## Al-substituted m-phase HfO2 (P21/c) with an Al cation fraction of 6.25% and a compensating O-vacancy fraction of 1.56%, -2% biaxial strain relative to the polar phase's (111) plane, lowest-energy orientation for this phase, one Hf30Al2O63 SQS cell
DFT (PBEsol) results
remark: not checked against measurements; the monoclinic phase is strongly distorted
shortest edge of the pseudocubic cell: 5.003 Å
middle edge of the pseudocubic cell: 5.135 Å
longest edge of the pseudocubic cell: 5.310 Å